DFT results

antipolar orthorhombic Hf$_{0.5}$Zr$_{0.5}$O$_2$ (Pbca) with 3.12% of the cations replaced by Sc and 1.56% of the anions by H, zero stress, one Zr$_{16}$Hf$_{15}$ScO$_{63}$H special quasirandom structure (SQS) by HSE06 on r2SCAN+rVV10 geometries (remark: not checked against measurements) → calculated band gap (counting any defect levels) 5.56 eV
layered hexagonal AlN (flatness imposed) with an As content of 8.33% on the anion sublattice, Al$_{48}$N$_{44}$As$_4$ supercell, zero stress by r2SCAN+rVV10 (remark: the same calculation in HSE06 missed its lab check) → calculated band gap (counting any defect levels) 2.21 eV
In/Sb-substituted TiO$_2$ with the α-PbO$_2$ crystal structure (1 Ti-site In and 1 Ti-site Sb per 16 f.u.), lowest-energy config. found, stress σ = 0, s.g. P1 by HSE06 on r2SCAN+rVV10 geometries (remark: not checked against measurements; the α-PbO2-type cell's phonons weren't tested) → calculated band gap 4.13 eV
Zn$_{0.67}$Mg$_{0.33}$O in the flat-layer P6_3/mmc-type hexagonal structure (planarity imposed), cation sites 12.5% occupied by Sc and 6.25% vacant for charge neutrality, zero stress, one Zn$_{23}$Mg$_{16}$Sc$_6$O$_{48}$ special quasirandom structure (SQS) by DFT-LDA (remark: the same calculation in HSE06 missed its lab check) → calculated band gap (counting any defect levels) 1.47 eV
tetragonal (P42/nmc) ZrO2 with Sr on 3.12% of the cation sites, compensating vacancies on 1.56% of the O sites and uncompensated vacancies on 3.12% of the O sites, stress-free, one quasi-random Zr31SrO61 cell by HSE06 on r2SCAN+rVV10 geometries (remark: not checked against measurements) → calculated band gap (counting any defect levels) 1.99 eV
antipolar orthorhombic (Pbca) ZrO2 with Ba on 6.25% of the cation sites and compensating vacancies on 3.12% of the O sites, clamped to the polar phase's (111) plane at -2% biaxial strain, in its own lowest orientation, one quasi-random Zr30Ba2O62 cell by HSE06 on r2SCAN+rVV10 geometries (remark: not checked against measurements) → calculated band gap (counting any defect levels) 5.36 eV
monoclinic (P21/c) ZrO2 with Al on 3.12% of the cation sites and H on 1.56% of the anion sites, stress-free, one quasi-random Zr31AlO63H cell by DFT-LDA (remark: not checked against measurements) → calculated band gap (counting any defect levels) 3.47 eV
o-ZrO$_2$ (Pca2₁, polar) with 1.56% of O sites vacant and uncompensated, (001) thin film, ε$_{biaxial}$ = 0%, Zr$_{32}$O$_{63}$ supercell, coherent switching via Pbcm with oxygen passing through the cation layers by HSE06 on r2SCAN+rVV10 geometries → calculated band gap (at the transition state) 2.58 eV
Al,W:Hf$_{0.5}$Zr$_{0.5}$O$_2$, orthorhombic Pbcn, 12.5% Al + 6.25% W on cation sites, zero stress, one Hf$_{13}$Zr$_{13}$Al$_4$W$_2$O$_{64}$ special quasirandom structure (SQS) by r²SCAN (remark: not checked against measurements) → calculated band gap (counting any defect levels) 2.97 eV
a bilayer of GaSe-type Ga2SSe (Se-Ga-Ga-S from the bottom) on ZrS2 in AbC BaaB stacking, sites lettered from the bottom, anions in capitals, strained to a common lattice by r2SCAN+rVV10 (remark: not checked against measurements) → calculated band gap 0.77 eV
SMoSe/SeMoS bilayer of Janus MoSSe in the AbA BcB configuration, biaxial strain of -4%, stacking sequence read from the bottom up, capital letters denote anions by HSE06 on r2SCAN+rVV10 geometries (remark: not checked against measurements) → calculated band gap 1.86 eV
bilayer of GaSe-type GaInS2 (S-In-Ga-S from the bottom) on ZrS2 in AbC AbbA stacking, bottom-up stacking notation, uppercase anions, strained into a commensurate 1×1 cell by rev-vdW-DF2 with spin-orbit coupling (remark: not checked against measurements) → calculated band gap 1.11 eV
a bilayer of GaSe-type Ga2SSe (S-Ga-Ga-Se from the bottom) on H-MoTe2 in AbA BaaB stacking, sites lettered from the bottom, anions in capitals, strained to a common lattice by HSE06 on r2SCAN+rVV10 geometries (remark: not checked against measurements) → calculated band gap 1.35 eV
polar orthorhombic (Pca21) HfO2 with Sc on 3.12% of the cation sites and P on 3.12% of the cation sites, stress-free, one quasi-random Hf30ScPO64 cell, uniform polarization reversal with the polar and spacer layers swapping roles by HSE06 on r2SCAN+rVV10 geometries (remark: another path to the same state is lower) → calculated band gap (at the transition state) 6.01 eV
AbC BaC-stacked HfSSe on ZrS$_2$, with HfSSe ordered Se-Hf-S from the bottom, bottom-up stacking notation, uppercase anions, strained into a commensurate 1×1 cell by HSE06 on r2SCAN+rVV10 geometries (remark: not checked against measurements) → calculated band gap 1.25 eV
rock-salt MgO with 4 Sc for Mg and 2 Mg vacancies in 16 formula units, lowest arrangement found, stress-free, space group C2/m by DD-PBE0 on r2SCAN+rVV10 geometries (remark: not checked against measurements) → calculated band gap 7.26 eV